Within DFT (r2SCAN), an In atom (with a share of the trapped electrons; neighbours O at 2.14, 2.25, 2.26, 2.29 and 2.46 Å; nearest metal Zn at 2.69 Å; 1.94 Å from the defect) at an O vacancy (charge 0; the missing O was bonded to 1 In and 3 Zn; nearest metals Zn at 1.6 Å, Zn at 1.8 Å, In at 1.9 Å, Zn at 2.5 Å and Ga at 3.3 Å) in amorphous-phase InGaZnO4 (remark: not checked against measurements; a learned potential made the glass; with the core hole its sign may differ) is found to have an initial-state indium 1s core-electron binding energy minus its mean value in the film without defects of 0.17 eV and an In 1s binding energy shift without final-state effects, relative to the same atom in the absence of the defect of 0.28 eV. Within DFT (r2SCAN), an In atom (bonded to 5 O; to 6 O without the defect; 2.36 Å from the defect) at an O vacancy holding one H (charge -1; as H on metal; the missing O was bonded to 3 In; nearest metals In at 1.5 Å, In at 2.1 Å, In at 2.4 Å, Zn at 2.4 Å and In at 3.6 Å) in amorphous In-Zn-O with In:Zn = 2:1 (remark: not checked against measurements; a learned potential made the glass; it may ionize in a larger cell; metals trap two of the electrons, and in HSE06 such forms are almost never as stable as charge +1; includes a lasting rearrangement of the glass; without the cell's charged background, about 0.2 eV higher per unit of positive charge; with the core hole its sign may differ) is found to have an initial-state indium 1s core-electron binding energy minus its mean value in the film without defects of 0.43 eV and an In 1s binding energy shift without final-state effects, relative to the same atom in the absence of the defect of 0.74 eV. Within DFT (r2SCAN), an In atom (with a share of the trapped electrons; neighbours O at 2.16, 2.18, 2.20, 2.22 and 2.33 Å; nearest metal Zn at 3.13 Å; 1.8 Å from the defect) at an O vacancy (charge 0; the missing O was bonded to 2 In and 1 Ga; nearest metals In at 1.7 Å, In at 1.8 Å, Ga at 2.4 Å, In at 3.0 Å and Ga at 3.4 Å) in amorphous In-Ga-Zn oxide (In:Ga:Zn = 3:2:1) (remark: not checked against measurements; a learned potential made the glass; with the core hole its sign may differ) is found to have an initial-state indium 1s core-electron binding energy minus its mean value in the film without defects of 0.16 eV and an In 1s binding energy shift without final-state effects, relative to the same atom in the absence of the defect of 0.56 eV. An In atom (bonded to 5 O; 3.92 Å from the defect) at interstitial H (charge -1; as H on metal; nearest metals Zn at 1.7 Å, In at 1.9 Å, Zn at 2.5 Å, Ga at 3.0 Å and In at 3.1 Å) in non-crystalline In–Ga–Zn oxide with [In]:[Ga]:[Zn] = 3:1:1 was studied in DFT (r2SCAN) (remark: not checked against measurements; a learned potential made the glass; usually not the lowest form at this charge; without the cell's charged background, about 0.2 eV higher per unit of positive charge; with the core hole its sign may differ), where its initial-state indium 1s core-electron binding energy minus its mean value in the film without defects equals 0.07 eV and its In 1s binding energy shift without final-state effects, relative to the same atom in the absence of the defect equals -0.06 eV. Within DFT (r2SCAN), an In atom (bonded to 6 O; 3.67 Å from the defect) at interstitial H (charge -1; as H on metal; nearest metals In at 1.9 Å, In at 2.0 Å, In at 2.8 Å, In at 2.8 Å and In at 3.3 Å) in amorphous-phase In2O3 (remark: not checked against measurements; a learned potential made the glass; usually not the lowest form at this charge; without the cell's charged background, about 0.2 eV higher per unit of positive charge; with the core hole its sign may differ) is found to have an initial-state indium 1s core-electron binding energy minus its mean value in the film without defects of -0.46 eV and an In 1s binding energy shift without final-state effects, relative to the same atom in the absence of the defect of -0.08 eV. Within DFT (r2SCAN), an In atom (bonded to 6 O; 3.39 Å from the defect) at an O vacancy (charge 0; the missing O was bonded to 1 In, 1 Ga and 1 Zn; nearest metals Zn at 1.7 Å, In at 1.8 Å, Ga at 2.4 Å, Zn at 2.9 Å and In at 3.2 Å) in non-crystalline In–Ga–Zn oxide with [In]:[Ga]:[Zn] = 2:1:2 (remark: not checked against measurements; a learned potential made the glass; with the core hole its sign may differ) is found to have an initial-state indium 1s core-electron binding energy minus its mean value in the film without defects of 0.13 eV and an In 1s binding energy shift without final-state effects, relative to the same atom in the absence of the defect of 0.08 eV. Within DFT (r2SCAN), an In atom (bonded to 4 O; to 5 O without the defect; 2.61 Å from the defect) at an O vacancy holding one H (charge +1; as H on metal; the missing O was bonded to 3 In and 1 Zn; nearest metals Zn at 2.1 Å, In at 2.1 Å, In at 2.6 Å, In at 3.1 Å and In at 3.2 Å) in amorphous In-Zn oxide (In:Zn = 1:2) (remark: not checked against measurements; a learned potential made the glass; without the cell's charged background, about 0.2 eV higher per unit of positive charge; with the core hole its sign may differ) is found to have an initial-state indium 1s core-electron binding energy minus its mean value in the film without defects of 0.03 eV and an In 1s binding energy shift without final-state effects, relative to the same atom in the absence of the defect of 0.24 eV. An In atom (bonded to 5 O; 3.84 Å from the defect) at an O vacancy (charge +2; the missing O was bonded to 3 Ga; nearest metals Ga at 1.7 Å, Ga at 1.9 Å, Zn at 3.1 Å, Zn at 3.3 Å and Ga at 3.4 Å) in non-crystalline In–Ga–Zn oxide with [In]:[Ga]:[Zn] = 1:3:2 was studied in DFT (r2SCAN) (remark: not checked against measurements; a learned potential made the glass; includes a lasting rearrangement of the glass; without the cell's charged background, about 0.2 eV higher per unit of positive charge; with the core hole its sign may differ), where its initial-state indium 1s core-electron binding energy minus its mean value in the film without defects equals 0.41 eV and its In 1s binding energy shift without final-state effects, relative to the same atom in the absence of the defect equals 0.30 eV. An In atom (bonded to 5 O; 3.85 Å from the defect) at interstitial H (charge -1; as a hydroxyl; nearest metals Zn at 2.1 Å, In at 2.4 Å, Zn at 2.5 Å, Zn at 2.6 Å and Zn at 2.9 Å) in non-crystalline In–Ga–Zn oxide with [In]:[Ga]:[Zn] = 5:1:6 was studied in DFT (r2SCAN) (remark: not checked against measurements; a learned potential made the glass; the structure isn't a minimum in HSE06; it may ionize in a larger cell; metals trap two of the electrons, and in HSE06 such forms are almost never as stable as charge +1; includes a lasting rearrangement of the glass; without the cell's charged background, about 0.2 eV higher per unit of positive charge; with the core hole its sign may differ), where its initial-state indium 1s core-electron binding energy minus its mean value in the film without defects equals 0.06 eV and its In 1s binding energy shift without final-state effects, relative to the same atom in the absence of the defect equals 0.22 eV. Within DFT (r2SCAN), an In atom (bonded to 5 O; 3.55 Å from the defect) at interstitial H (charge -1; as H on metal; nearest metals Zn at 1.7 Å, In at 2.0 Å, Ga at 2.9 Å, Zn at 2.9 Å and Zn at 3.2 Å) in non-crystalline In–Ga–Zn oxide with [In]:[Ga]:[Zn] = 3:1:2 (remark: not checked against measurements; a learned potential made the glass; usually not the lowest form at this charge; without the cell's charged background, about 0.2 eV higher per unit of positive charge; with the core hole its sign may differ) is found to have an initial-state indium 1s core-electron binding energy minus its mean value in the film without defects of -0.07 eV and an In 1s binding energy shift without final-state effects, relative to the same atom in the absence of the defect of 0.08 eV. Within DFT (r2SCAN), an In atom (bonded to 6 O; 4.00 Å from the defect) at an O vacancy holding one H (charge -1; as H on metal; the missing O was bonded to 2 In and 1 Ga; nearest metals In at 1.8 Å, In at 2.1 Å, Ga at 2.1 Å, In at 3.7 Å and Ga at 3.7 Å) in amorphous In-Ga-O with In:Ga = 1:1 (remark: not checked against measurements; a learned potential made the glass; metals trap two of the electrons, and in HSE06 such forms are almost never as stable as charge +1; without the cell's charged background, about 0.2 eV higher per unit of positive charge; with the core hole its sign may differ) is found to have an initial-state indium 1s core-electron binding energy minus its mean value in the film without defects of -0.37 eV and an In 1s binding energy shift without final-state effects, relative to the same atom in the absence of the defect of -0.13 eV. Within DFT (r2SCAN), an In atom (bonded to 7 O; 2.93 Å from the defect) at interstitial H (charge +1; as a hydroxyl; nearest metals Zn at 2.3 Å, In at 2.6 Å, In at 2.7 Å, In at 2.9 Å and In at 2.9 Å) in non-crystalline In–Ga–Zn oxide with [In]:[Ga]:[Zn] = 2:1:1 (remark: not checked against measurements; a learned potential made the glass; without the cell's charged background, about 0.2 eV higher per unit of positive charge; with the core hole its sign may differ) is found to have an initial-state indium 1s core-electron binding energy minus its mean value in the film without defects of 0.10 eV and an In 1s binding energy shift without final-state effects, relative to the same atom in the absence of the defect of 0.32 eV. Within DFT (r2SCAN), an In atom (bonded to 6 O; to 5 O without the defect; 3.01 Å from the defect) at interstitial H (charge +1; as a hydroxyl; nearest metals In at 2.6 Å, Zn at 2.6 Å, In at 2.7 Å, In at 2.9 Å and In at 3.0 Å) in amorphous In-Zn-O with In:Zn = 1:1 (remark: not checked against measurements; a learned potential made the glass; includes a lasting rearrangement of the glass; without the cell's charged background, about 0.2 eV higher per unit of positive charge; with the core hole its sign may differ) is found to have an initial-state indium 1s core-electron binding energy minus its mean value in the film without defects of 0.22 eV and an In 1s binding energy shift without final-state effects, relative to the same atom in the absence of the defect of -0.04 eV. Within DFT (r2SCAN), an In atom (neighbours O at 2.07, 2.10, 2.13, 2.15, 2.27 and 2.53 Å; nearest metal Zn at 3.10 Å) in non-crystalline In–Ga–Zn oxide with [In]:[Ga]:[Zn] = 2:3:1 (defect-free, melt-quenched sample 1) (remark: not checked against measurements; a learned potential made the glass) is found to have an initial-state indium 1s core-electron binding energy minus its mean value in the film without defects of -0.51 eV. Within DFT (r2SCAN), an In atom (bonded to 6 O; to 7 O without the defect; 2.57 Å from the defect) at an O vacancy (charge +2; the missing O was bonded to 3 In and 1 Ga; nearest metals Ga at 2.1 Å, In at 2.2 Å, In at 2.6 Å, In at 2.6 Å and Ga at 3.3 Å) in amorphous In-Ga-O with In:Ga = 2:1 (remark: not checked against measurements; a learned potential made the glass; without the cell's charged background, about 0.2 eV higher per unit of positive charge; with the core hole its sign may differ) is found to have an initial-state indium 1s core-electron binding energy minus its mean value in the film without defects of 0.15 eV and an In 1s binding energy shift without final-state effects, relative to the same atom in the absence of the defect of -0.06 eV. Within DFT (r2SCAN), an In atom (bonded to 5 O; 3.64 Å from the defect) at an O vacancy holding two H (charge +2; as one H on metal and a hydroxyl; the missing O was bonded to 3 In and 1 Ga; nearest metals Ga at 1.8 Å, In at 2.3 Å, In at 2.3 Å, In at 2.3 Å and In at 3.5 Å) in non-crystalline In–Ga–Zn oxide with [In]:[Ga]:[Zn] = 5:1:3 (remark: not checked against measurements; a learned potential made the glass; without the cell's charged background, about 0.2 eV higher per unit of positive charge; with the core hole its sign may differ) is found to have an initial-state indium 1s core-electron binding energy minus its mean value in the film without defects of -0.15 eV and an In 1s binding energy shift without final-state effects, relative to the same atom in the absence of the defect of -0.03 eV. Within DFT (r2SCAN), an In atom (bonded to 5 O; 3.93 Å from the defect) at an O vacancy holding one H (charge +1; as H on metal; the missing O was bonded to 1 Ga and 2 Zn; nearest metals Ga at 1.8 Å, Zn at 1.9 Å, Zn at 2.3 Å, Zn at 2.6 Å and Ga at 3.3 Å) in amorphous In-Ga-Zn oxide (In:Ga:Zn = 1:3:6) (remark: not checked against measurements; a learned potential made the glass; without the cell's charged background, about 0.2 eV higher per unit of positive charge; with the core hole its sign may differ) is found to have an initial-state indium 1s core-electron binding energy minus its mean value in the film without defects of 0.04 eV and an In 1s binding energy shift without final-state effects, relative to the same atom in the absence of the defect of 0.08 eV. Within DFT (r2SCAN), an In atom (bonded to 6 O; 3.75 Å from the defect) at interstitial H (charge -1; as a hydroxyl; nearest metals Ga at 2.4 Å, Zn at 2.5 Å, Zn at 2.5 Å, Ga at 2.8 Å and In at 3.0 Å) in non-crystalline In–Ga–Zn oxide with [In]:[Ga]:[Zn] = 1:4:1 (remark: not checked against measurements; a learned potential made the glass; it may ionize in a larger cell; metals trap two of the electrons, and in HSE06 such forms are almost never as stable as charge +1; without the cell's charged background, about 0.2 eV higher per unit of positive charge; with the core hole its sign may differ) is found to have an initial-state indium 1s core-electron binding energy minus its mean value in the film without defects of -0.14 eV and an In 1s binding energy shift without final-state effects, relative to the same atom in the absence of the defect of -0.06 eV. Within DFT (r2SCAN), an In atom (bonded to 6 O; 2.43 Å from the defect) at interstitial H (charge -1; as a hydroxyl; nearest metals In at 2.4 Å, Zn at 2.6 Å, In at 2.8 Å, In at 2.8 Å and In at 3.1 Å) in non-crystalline In–Ga–Zn oxide with [In]:[Ga]:[Zn] = 4:1:1 (remark: not checked against measurements; a learned potential made the glass; metals trap two of the electrons, and in HSE06 such forms are almost never as stable as charge +1; includes a lasting rearrangement of the glass; without the cell's charged background, about 0.2 eV higher per unit of positive charge; with the core hole its sign may differ) is found to have an initial-state indium 1s core-electron binding energy minus its mean value in the film without defects of -0.20 eV and an In 1s binding energy shift without final-state effects, relative to the same atom in the absence of the defect of -0.14 eV. An In atom (bonded to 5 O; 2.96 Å from the defect) at an O vacancy holding one H (charge +1; as H on metal; the missing O was bonded to 3 In; nearest metals In at 2.1 Å, In at 2.2 Å, In at 2.4 Å, In at 3.1 Å and In at 3.2 Å) in non-crystalline In–Ga–Zn oxide with [In]:[Ga]:[Zn] = 4:2:3 was studied in DFT (r2SCAN) (remark: not checked against measurements; a learned potential made the glass; without the cell's charged background, about 0.2 eV higher per unit of positive charge; with the core hole its sign may differ), where its initial-state indium 1s core-electron binding energy minus its mean value in the film without defects equals -0.19 eV and its In 1s binding energy shift without final-state effects, relative to the same atom in the absence of the defect equals 0.14 eV. Within DFT (r2SCAN), an In atom (bonded to 5 O; 3.59 Å from the defect) at interstitial H (charge -1; as H on metal; nearest metals In at 1.8 Å, Ga at 1.9 Å, Zn at 3.3 Å, In at 3.4 Å and In at 3.4 Å) in non-crystalline In–Ga–Zn oxide with [In]:[Ga]:[Zn] = 2:2:1 (remark: not checked against measurements; a learned potential made the glass; usually not the lowest form at this charge; includes a lasting rearrangement of the glass; without the cell's charged background, about 0.2 eV higher per unit of positive charge; with the core hole its sign may differ) is found to have an initial-state indium 1s core-electron binding energy minus its mean value in the film without defects of 0.18 eV and an In 1s binding energy shift without final-state effects, relative to the same atom in the absence of the defect of 0.13 eV. Within DFT (r2SCAN), an In atom (bonded to 6 O; 2.66 Å from the defect) at an O vacancy holding two H (charge +2; as one H on metal and a hydroxyl; the missing O was bonded to 1 In and 2 Ga; nearest metals In at 1.8 Å, Ga at 1.8 Å, Ga at 2.7 Å, Ga at 2.9 Å and Ga at 3.5 Å) in amorphous In-Ga-O with In:Ga = 3:1 (remark: not checked against measurements; a learned potential made the glass; without the cell's charged background, about 0.2 eV higher per unit of positive charge; with the core hole its sign may differ) is found to have an initial-state indium 1s core-electron binding energy minus its mean value in the film without defects of -0.10 eV and an In 1s binding energy shift without final-state effects, relative to the same atom in the absence of the defect of -0.16 eV. Within DFT (r2SCAN), an In atom (neighbours O at 2.08, 2.13, 2.15, 2.16 and 2.27 Å; nearest metal In at 3.21 Å) in non-crystalline In–Ga–Zn oxide with [In]:[Ga]:[Zn] = 1:2:1 (defect-free, melt-quenched sample 1) (remark: not checked against measurements; a learned potential made the glass) is found to have an initial-state indium 1s core-electron binding energy minus its mean value in the film without defects of 0.15 eV. Within DFT (r2SCAN), an In atom (bonded to 5 O and 1 H; to 5 O without the defect; 2.42 Å from the defect) at interstitial H (charge -1; as H on metal; nearest metals Ga at 1.6 Å, Ga at 2.4 Å, In at 2.4 Å, Zn at 2.5 Å and Zn at 3.2 Å) in non-crystalline In–Ga–Zn oxide with [In]:[Ga]:[Zn] = 1:1:2 (remark: not checked against measurements; a learned potential made the glass; usually not the lowest form at this charge; without the cell's charged background, about 0.2 eV higher per unit of positive charge; with the core hole its sign may differ) is found to have an initial-state indium 1s core-electron binding energy minus its mean value in the film without defects of -0.33 eV and an In 1s binding energy shift without final-state effects, relative to the same atom in the absence of the defect of 0.19 eV. An In atom (bonded to 5 O and 1 H; to 6 O without the defect; 1.85 Å from the defect) at an O vacancy holding two H (charge +2; as one H on metal and a hydroxyl; the missing O was bonded to 3 In and 1 Zn; nearest metals Zn at 2.1 Å, In at 2.1 Å, In at 2.2 Å, In at 2.7 Å and Zn at 2.8 Å) in amorphous In-Zn-O with In:Zn = 1:3 was studied in DFT (r2SCAN) (remark: not checked against measurements; a learned potential made the glass; without the cell's charged background, about 0.2 eV higher per unit of positive charge; with the core hole its sign may differ), where its initial-state indium 1s core-electron binding energy minus its mean value in the film without defects equals 0.14 eV and its In 1s binding energy shift without final-state effects, relative to the same atom in the absence of the defect equals 0.25 eV.